Simulation summary

SnGe (space group I4̄m2, no. 119), -1% biaxial strain in the (110) plane / DFT-LDA / average DOS within approximately ±0.2 eV of the Fermi level: 0.408 states/eV per atom / avg. Fermi velocity v_F: 13.14 10⁵ m/s / E_strained − E_unstrained: 2.045 meV atom⁻¹ / average in-plane stress (tensile positive): -1.531 GPa
chalcopyrite magnesium silicon phosphide (space group I4̄2d, no. 122) / DFT (PBEsol) / density: 2.292 g/cm3 / mean NN distance: 2.322 Å / a-axis length: 5.735 Å / lattice constant c: 10.07 Å / average distance from the P site to its 2 nearest neighbors: 2.248 Å [lab value: density = 2.3 g/cm³ (chalcopyrite, 298 K, X-ray), a = 5.72, c = 10.12 Å (chalcopyrite, 298 K)]
SnGeBi₂Te₅ (space group P1, no. 1), P1 order with 44% unlike pairs / PET-OMAD-S (machine-learned potential) / energy per atom referenced to the Cm atomic arrangement: -0.239 meV atom⁻¹
MnZn4 (space group Im-3m), +1% uniaxial strain along [001] / DFT (PBEsol) (remark: not the ground state) / total magnetic moment per atom: 0.0 μ_B/atom
Li₄NbO₄ (space group I4/m, no. 87), +2% biaxial strain in the (001) plane / PET-OMat-S (machine-learned potential) / atomic volume: 11 Å³ per atom
ReSeO₆ (space group P6/mmm, no. 191) / SevenNet-l3i5 (machine-learned potential) / atomic volume: 14 Å³ per atom
CrCS (space group Pmn2₁, no. 31), +0.8% biaxial strain in the (001) plane / DFT-LDA / average DOS within approximately ±0.2 eV of the Fermi level: 0.642 states/eV per atom / E_strained − E_unstrained: 1.245 meV atom⁻¹ / average in-plane stress (tensile positive): 2.313 GPa
KCu₃VS₄ (space group P4̄3m, no. 215) / MACE-MPA-0 (machine-learned potential) / atomic volume: 21 Å³ per atom